Compound	System	Theory	Remark	Result
low-cristobalite SiO$_{2}$(101) carrying 4.9 single silanol (≡Si–OH) sites per nm²	etch step (*O)SiF3 + CH2F2(g) → *OCH2F + SiF4(g) (CH2F2 breaking the last Si-O back bond; once the site has reacted with 2 HF), lateral cell size: 1.63 nm²	HSE06-D3(BJ)//r2SCAN+rVV10 with a ωB97M-V cluster correction	not checked against measurements	adsorption energy before reaction (negative if bound) -0.33 eV; reaction energy (from the separated reactants to the separated products) 0.04 eV; reaction energy (from the separated reactants to the adsorbed products, before desorption) -0.41 eV; desorption energy of the gaseous product 0.44 eV
amorphous InGaZnO4 (cooled at 3 K/ps)	In atom (with a share of the trapped electrons; neighbours O at 2.19, 2.31, 2.32 and 2.33 Å; nearest metal In at 2.95 Å; 4.58 Å from the defect) at interstitial H (charge -1; as a hydroxyl; nearest metals In at 2.5 Å, Zn at 2.6 Å, In at 2.6 Å, Ga at 2.8 Å and Zn at 2.8 Å)	r2SCAN	such values missed their lab check, which had only other elements; a learned potential made the glass; it may ionize in a larger cell; metals trap two of the electrons, and in HSE06 such forms are almost never as stable as charge +1; the sign means little, as η is near 1	quadrupole coupling C_Q of ¹¹⁵In 336 MHz; field-gradient asymmetry η 0.89